DFT results

tetragonal Ga₂Al₂NSb₃ (P4̄m2, #115); DFT (PBEsol); density: 5.018 g/cm³; mean distance to the nearest neighbour: 2.449 Å; lattice constant a: 4.053 Å; lattice constant c: 11.54 Å; mean distance from the N site to its 4 nearest neighbours: 2.186 Å
trigonal ordered Nb₀.₅Ta₀.₅N (P3̄m1, #164); DFT (PBE); density: 11.48 g/cm³; mean distance to the nearest neighbour: 2.233 Å; lattice constant a: 2.927 Å; lattice constant c: 5.886 Å; mean distance from the Nb site to its 6 nearest neighbours: 2.258 Å
orthorhombic Ta₃SbO₁₀ (Pmm2, #25); DFT-LDA; density: 7.259 g/cm³; mean distance to the nearest neighbour: 1.917 Å; lattice constant a: 3.815 Å; lattice constant b: 3.823 Å; lattice constant c: 12.93 Å; mean distance from the Sb site to its 6 nearest neighbours: 1.968 Å
trigonal LiAgGa₂Si₂ (P3̄m1, #164), at 3 GPa; DFT (PBE); density: 5.114 g/cm³; change in volume: -6.049 %
rhombohedral ordered Na₀.₆K₀.₄F (R3̄m, #166); DFT (PBEsol); density: 2.726 g/cm³; mean distance to the nearest neighbour: 2.414 Å; lattice constant a: 3.452 Å; lattice constant c: 42.88 Å; mean distance from the K site to its 6 nearest neighbours: 2.585 Å
tetragonal SiZr₂GeO₈ (P4̄m2, #115); DFT (PBEsol); density: 5.539 g/cm³; mean distance to the nearest neighbour: 1.920 Å; lattice constant a: 3.381 Å; lattice constant c: 10.79 Å; mean distance from the Si site to its 4 nearest neighbours: 1.852 Å
fluorite-type SnO2 (Fm-3m); DFT (PBE); density: 7.335 g/cm³; mean distance to the nearest neighbour: 2.229 Å; lattice constant a: 5.148 Å; mean distance from the Sn site to its 8 nearest neighbours: 2.229 Å; vs experiment: SnO2 (tetragonal, P42/mnm): density 7 g/cm³
Rb4ZrPtBr12 (P-3m1); DFT (PBEsol); density: 4.418 g/cm³; mean distance to the nearest neighbour: 2.771 Å; lattice constant a: 7.349 Å; lattice constant c: 12.76 Å; mean distance from the Zr site to its 6 nearest neighbours: 2.612 Å
monoclinic Ta₃SbSe₁₀ (Pm, #6); DFT (PBE); density: 5.451 g/cm³; mean distance to the nearest neighbour: 2.508 Å; lattice constant a: 6.568 Å; lattice constant b: 4.086 Å; lattice constant c: 16.62 Å; β of the conventional cell: 96.80 °
FePdB2 (Amm2); DFT (PBEsol); density: 8.445 g/cm³; mean distance to the nearest neighbour: 1.990 Å; lattice constant a: 3.058 Å; lattice constant b: 3.045 Å; lattice constant c: 7.765 Å; mean distance from the Pd site to its 7 nearest neighbours: 2.265 Å
orthorhombic Fe₂MnPd₂Ni₃ (Pmm2, #25); DFT (PBE) (remark: not the ground state); density: 9.017 g/cm³; mean distance to the nearest neighbour: 2.533 Å; lattice constant a: 3.660 Å; lattice constant b: 3.734 Å; lattice constant c: 7.484 Å; mean distance from the Mn site to its 12 nearest neighbours: 2.690 Å
orthorhombic Sr₂AuC (Cmcm, #63); r2SCAN meta-GGA; density: 6.317 g/cm³; mean distance to the nearest neighbour: 2.719 Å; lattice constant a: 4.067 Å; lattice constant b: 19.56 Å; lattice constant c: 5.079 Å; mean distance from the C site to its 6 nearest neighbours: 2.723 Å
ZrSnSe4 (P-3m1); PBE+D3(BJ); density: 5.815 g/cm³; mean distance to the nearest neighbour: 2.706 Å; lattice constant a: 3.786 Å; lattice constant c: 12.09 Å; mean distance from the Zr site to its 6 nearest neighbours: 2.697 Å
monoclinic ScBSb₂ (Cm, #8); DFT (PBE); density: 5.852 g/cm³; mean distance to the nearest neighbour: 2.368 Å; lattice constant a: 17.23 Å; lattice constant b: 3.716 Å; lattice constant c: 8.533 Å; β of the conventional cell: 111.2 °
Ge2Sn (P-3m1); DFT (PBEsol); density: 5.477 g/cm³; mean distance to the nearest neighbour: 2.513 Å; lattice constant a: 4.223 Å; lattice constant c: 10.36 Å; mean distance from the Sn site to its 4 nearest neighbours: 2.663 Å
TiTaAlC (P63mc); DFT (PBE); density: 7.847 g/cm³; mean distance to the nearest neighbour: 2.318 Å
WRuN2 (P63/mmc); DFT (PBE); density: 12.76 g/cm³; mean distance to the nearest neighbour: 2.153 Å; lattice constant a: 2.889 Å; lattice constant c: 11.26 Å; mean distance from the Ru site to its 6 nearest neighbours: 2.247 Å
cubic ordered Sn₀.₅Ge₀.₅ (F4̄3m, #216), +3% isotropic strain within the (001) plane; DFT (PBEsol); density: 5.408 g/cm³; mean distance to the nearest neighbour: 2.674 Å; shortest distance from Sn to its first shell of neighbours: 2.674 Å; longest distance from Sn to its first shell of neighbours: 2.674 Å; strain normal to the (001) plane: -2.838 %
orthorhombic HfTa (Cmmm, #65); DFT (PBEsol); density: 15.54 g/cm³; mean distance to the nearest neighbour: 2.912 Å; lattice constant a: 3.348 Å; lattice constant b: 4.766 Å; lattice constant c: 4.816 Å; mean distance from the Hf site to its 8 nearest neighbours: 2.922 Å
orthorhombic Au₃Bi (Pmmn, #59); r2SCAN meta-GGA; density: 15.80 g/cm³; mean distance to the nearest neighbour: 2.888 Å; lattice constant a: 4.579 Å; lattice constant b: 5.917 Å; lattice constant c: 6.205 Å; mean distance from the Bi site to its 12 nearest neighbours: 3.220 Å
monoclinic TaVO₅ (P2/m, #10); DFT (PBEsol); density: 5.931 g/cm³; mean distance to the nearest neighbour: 1.825 Å; lattice constant a: 3.823 Å; lattice constant b: 3.659 Å; lattice constant c: 12.51 Å; β of the conventional cell: 93.60 °
hexagonal Zn₃BiPAs₂ (P6̄m2, #187); DFT (PBEsol); density: 5.294 g/cm³; mean distance to the nearest neighbour: 2.448 Å; lattice constant a: 4.510 Å; lattice constant c: 10.43 Å; mean distance from the Zn site to its first shell of neighbours: 2.547 Å
rhombohedral PtAl (R3̄m, #166); r2SCAN meta-GGA; density: 12.47 g/cm³; mean distance to the nearest neighbour: 2.625 Å; lattice constant a: 2.910 Å; lattice constant c: 12.10 Å; shortest distance from Pt to another atom: 2.625 Å; vs experiment: PtAl (P213): density 12.8 g/cm³ (X-ray)
cubic Cu₂AuBi (F4̄3m, #216); r2SCAN meta-GGA; density: 12.34 g/cm³; mean distance to the nearest neighbour: 2.856 Å; lattice constant a: 6.596 Å; mean distance from the Cu site to its 8 nearest neighbours: 2.856 Å
Sn2CdZnO4 (Pm); DFT (PBE); density: 5.898 g/cm³; mean distance to the nearest neighbour: 2.110 Å; lattice constant a: 5.921 Å; lattice constant b: 3.520 Å; lattice constant c: 6.484 Å; β of the conventional cell: 93.36 °
orthorhombic CdHg₂Se₃ (C222, #21); DFT-LDA; density: 7.446 g/cm³; mean distance to the nearest neighbour: 2.619 Å; lattice constant a: 6.067 Å; lattice constant b: 18.19 Å; lattice constant c: 6.065 Å; mean distance from the Se site to its 4 nearest neighbours: 2.627 Å
hexagonal CuAlS₂ (P6₃/mmc, #194); DFT (PBEsol); density: 3.520 g/cm³; mean distance to the nearest neighbour: 2.191 Å; lattice constant a: 3.518 Å; lattice constant c: 13.62 Å; mean distance from the Al site to its 6 nearest neighbours: 2.402 Å; vs experiment: CuAlS2 (chalcopyrite, I-42d): density 3.47 g/cm³
tetragonal Ce₂TiAlO₆ (P4/mmm, #123); DFT (PBEsol); density: 6.717 g/cm³; mean distance to the nearest neighbour: 2.044 Å; lattice constant a: 5.396 Å; lattice constant c: 3.830 Å; mean distance from the Ce site to its 12 nearest neighbours: 2.702 Å
rhombohedral PbSiO₃ (R32, #155); DFT (PBE) (remark: doubtful); density: 7.791 g/cm³; vs experiment: PbSiO3 (monoclinic, P2/c): density 6.49 g/cm³ (293 K)
tetragonal MgGa₂O₄ (I4/mmm, #139); r2SCAN meta-GGA; density: 5.170 g/cm³; mean distance to the nearest neighbour: 1.806 Å; lattice constant a: 3.792 Å; lattice constant c: 10.18 Å; mean distance from the Ga site to its 9 nearest neighbours: 2.447 Å; vs experiment: MgGa2O4 (spinel, Fd-3m): density 5.317 g/cm³ (single crystal, X-ray density)
rocksalt ScSb (Fm3̄m, #225); DFT (PBE); density: 5.451 g/cm³; mean distance to the nearest neighbour: 2.939 Å; lattice constant a: 5.878 Å; mean distance from the Sb site to its 6 nearest neighbours: 2.939 Å; vs experiment: a = 5.85 Å (rock salt)
cubic Na₂WS₄ (Fd3̄m, #227); DFT (PBE); density: 3.377 g/cm³; mean distance to the nearest neighbour: 2.416 Å; lattice constant a: 11.21 Å; mean distance from the S site to its first shell of neighbours: 2.209 Å